At the PBE0-D3(BJ)//ωB97X-D3(BJ) level, gaseous IrCp(CO)2 (name: dicarbonyl(cyclopentadienyl)iridium) (remark: not checked against measurements) shows an IE_v of 7.66 eV, an IP_ad of 7.45 eV, an EA (adiabatic) of 0.25 eV and a VDE of the anion of 1.31 eV.
At the r²SCAN-D4//ωB97X-D3(BJ) level, gaseous BH2(OtBu) (name: (tert-butoxy)borane) (remark: not checked against measurements) shows an IE_v of 9.93 eV and an IP_ad of 9.31 eV.
At the B2GP-PLYP-D3(BJ)//ωB97X-D3(BJ) level, gaseous Ni(PF3)4 (name: tetrakis(trifluorophosphine)nickel) (remark: not checked against measurements; the double hybrid and the other functionals disagree) shows an IE_v of 11.21 eV and an IP_ad of 10.23 eV.
According to PBE0-D3(BJ)//ωB97X-D3(BJ), gaseous SeMe(CF3) (name: methyl(trifluoromethyl)selenium) has an IE_v of 9.35 eV.
According to B2GP-PLYP-D3(BJ)//ωB97X-D3(BJ), gaseous AsI2 (name: arsenic diiodide) (remark: not checked against measurements) has an IE_v of 7.95 eV and an IP_ad of 7.97 eV.
According to ωB97M-V//ωB97X-D3(BJ), gaseous Ti(GeH3)Cl3 (name: trichloro(germyl)titanium) (remark: not checked against measurements) has an IE_v of 9.65 eV, an IP_ad (cation rearranges during geometry optimization) of 7.90 eV, an EA (vertical) of 2.31 eV, an EA (adiabatic) of 2.93 eV and a VDE of the anion of 3.34 eV.
At the B2GP-PLYP-D3(BJ)//ωB97X-D3(BJ) level, gaseous HfF4(C2H4) (name: (ethylene)tetrafluorohafnium) (remark: not checked against measurements) shows an IE_v of 11.76 eV, an adiabatic ionisation energy (cation relaxes to weakly associated fragments) of 10.24 eV, an EA (adiabatic) of 1.16 eV and a VDE of the anion of 2.66 eV.
At the CCSD(T)//ωB97X-D3(BJ) level, gaseous SbI (name: antimony monoiodide) (remark: not checked against measurements) shows an IE_v of 7.93 eV, an IP_ad of 7.97 eV and an EA (adiabatic) of 1.66 eV.
At the ωB97M-V//ωB97X-D3(BJ) level, gaseous Ta(NtBu)H (name: (tert-butylimido)hydridotantalum) (remark: not checked against measurements; a ground state's spin is unsure; spin-contaminated; lacks the spin-orbit correction) shows an IE_v of 6.67 eV, an IP_ad of 6.57 eV, an EA (vertical) of 0.83 eV and an EA (adiabatic) of 0.98 eV.
According to ωB97M-V//ωB97X-D3(BJ), gaseous SiH(NEt2) (name: (diethylamido)hydridosilicon) (remark: not checked against measurements) has an IE_v of 8.33 eV and an IP_ad of 7.86 eV.
According to PBE0-D3(BJ)//ωB97X-D3(BJ), gaseous Al(OH) (name: hydroxoaluminium) (remark: not checked against measurements) has an IE_v of 9.00 eV and an IP_ad of 8.89 eV.
At the ωB97M-V//ωB97X-D3(BJ) level, gaseous SiFClBrI (name: bromochlorofluoroiodosilane) shows an IE_v of 10.19 eV and an IP_ad of 9.94 eV.
At the B2GP-PLYP-D3(BJ)//ωB97X-D3(BJ) level, gaseous ZnMeCl (name: chloro(methyl)zinc) shows an IE_v of 10.94 eV.
At the CCSD(T)//ωB97X-D3(BJ) level, gaseous SnH2(PMe3) (name: dihydrido(trimethylphosphine)tin) (remark: not checked against measurements) shows an IE_v of 7.43 eV, an IP_ad of 6.85 eV, an adiabatic EA (anion relaxes to weakly associated fragments) of 0.31 eV and an anion VDE (anion is a weakly bound complex of fragments) of 1.41 eV.
At the CCSD(T)//ωB97X-D3(BJ) level, gaseous AsF (name: arsenic monofluoride) (remark: not checked against measurements) shows an IE_v of 9.42 eV, an IP_ad of 9.33 eV, an EA (vertical) of 0.88 eV, an EA (adiabatic) of 0.98 eV and a VDE of the anion of 1.07 eV.
At the ωB97M-V//ωB97X-D3(BJ) level, gaseous Si(OMe)2(OiPr) (name: isopropoxodimethoxosilicon) (remark: not checked against measurements) shows an IE_v of 7.40 eV, an IP_ad of 5.78 eV, an EA (vertical) of 0.60 eV, an EA (adiabatic) of 1.57 eV and a VDE of the anion of 2.40 eV.
According to ωB97M-V//ωB97X-D3(BJ), gaseous N2H4 (name: hydrazine) has an IE_v of 10.07 eV and an IP_ad of 7.85 eV.
According to r²SCAN-D4//ωB97X-D3(BJ), gaseous HfF4(CO) (name: carbonyltetrafluorohafnium) (remark: not checked against measurements) has an IE_v of 13.03 eV, an EA (adiabatic) of 1.36 eV and a VDE of the anion of 2.57 eV.
According to ωB97M-V//ωB97X-D3(BJ), gaseous TiCpBr (name: bromo(cyclopentadienyl)titanium) (remark: not checked against measurements) has an IE_v of 6.94 eV, an IP_ad of 6.86 eV and an EA (vertical) of 0.45 eV.
According to PBE0-D3(BJ)//ωB97X-D3(BJ), gaseous Sn(O2CH) (name: (formato)tin) (remark: not checked against measurements) has an IE_v of 7.02 eV, an IP_ad of 6.94 eV, an EA (vertical) of 0.55 eV, an AEA with rearrangement upon electron attachment of 1.02 eV and an E(neutral) − E(anion) at the rearranged anion geometry of 1.56 eV.
At the r²SCAN-D4//ωB97X-D3(BJ) level, gaseous Al(NCO) (name: (isocyanato)aluminium) (remark: not checked against measurements) shows an IE_v of 9.05 eV and an IP_ad of 8.84 eV.
According to B2GP-PLYP-D3(BJ)//ωB97X-D3(BJ), gaseous BiF5 (name: bismuth pentafluoride) (remark: not checked against measurements) has an IE_v of 15.13 eV, an IP_ad of 13.55 eV, an EA (vertical) of 3.62 eV, an EA (adiabatic) of 4.60 eV and a VDE of the anion of 5.23 eV.
At the r²SCAN-D4//ωB97X-D3(BJ) level, gaseous Ga(tBu)3 (name: tris(tert-butyl)gallium) (remark: this method's mean absolute error is over its lab check's limit) shows an IE_v of 7.58 eV.
According to r²SCAN-D4//ωB97X-D3(BJ), gaseous SnBr3I (name: tribromoiodotin) (remark: not checked against measurements) has an IE_v of 9.68 eV, an IP_ad of 9.59 eV and an EA (adiabatic) of 2.82 eV.
At the r²SCAN-D4//ωB97X-D3(BJ) level, gaseous WO2(NH2)2 (name: diamidodioxotungsten) (remark: not checked against measurements) shows an IE_v of 9.57 eV, an IP_ad of 9.60 eV, an EA (adiabatic) of 0.50 eV and a VDE of the anion of 1.92 eV.
At the ωB97M-V//ωB97X-D3(BJ) level, gaseous MoO(OH) (name: hydroxooxomolybdenum) (remark: not checked against measurements) shows an IE_v of 7.99 eV, an IP_ad of 7.86 eV, an EA (vertical) of 0.99 eV, an EA (adiabatic) of 1.07 eV and a VDE of the anion of 1.10 eV.
At the r²SCAN-D4//ωB97X-D3(BJ) level, gaseous FeI2 (name: iron diiodide) (remark: not checked against measurements) shows an IE_v of 8.64 eV and an EA (adiabatic) of 2.35 eV.
At the B2GP-PLYP-D3(BJ)//ωB97X-D3(BJ) level, gaseous HfCl(NH3) (name: amminechlorohafnium) (remark: not checked against measurements) shows an IE_v of 5.94 eV, an IP_ad of 5.88 eV and an EA (vertical) of 0.13 eV.
At the PBE0-D3(BJ)//ωB97X-D3(BJ) level, gaseous CaI (name: calcium monoiodide) (remark: not checked against measurements) shows an IE_v of 5.97 eV, an IP_ad of 5.98 eV and an EA (adiabatic) of 1.27 eV.
At the PBE0-D3(BJ)//ωB97X-D3(BJ) level, gaseous CoCl(NH2) (name: amidochlorocobalt) (remark: not checked against measurements) shows an IE_v of 9.19 eV, an EA (vertical) of 1.51 eV, an EA (adiabatic) of 1.58 eV and a VDE of the anion of 1.75 eV.
At the PBE0-D3(BJ)//ωB97X-D3(BJ) level, gaseous GaMe2(CH2Ph) (name: (benzyl)dimethylgallium) shows an IE_v of 7.84 eV.
According to r²SCAN-D4//ωB97X-D3(BJ), gaseous Cr(CO)5 (name: pentacarbonylchromium) has an IE_v of 8.49 eV.